Computed values

Si–N bond scission by aqueous HF/HCl in the SiN_x model cluster Si(NH₂)₂F-NHSiH₃ (explicit solvation by 3 extra waters, 1 molar etchant in preassociated form, associative channel) was studied in r2SCAN-D4/SMD//B3LYP-D4 (remark: this method missed its lab check), where its Gibbs energy of the reactant complex relative to the separated reactants (25 °C) equals -13.9 kJ/mol, its Gibbs energy of the first transition state relative to the separated reactants (Si-F forms and H transfer, 25 °C) equals -12.3 kJ/mol, its Gibbs energy of the first intermediate relative to the separated reactants (adduct, 25 °C) equals -67.9 kJ/mol, its Gibbs energy of the second transition state relative to the separated reactants (H transfer, 25 °C) equals -52.7 kJ/mol, its Gibbs energy of the second intermediate relative to the separated reactants (adduct, 25 °C) equals -66.3 kJ/mol and its Gibbs energy of the third transition state relative to the separated reactants (Si-O forms, 25 °C) equals -50.3 kJ/mol.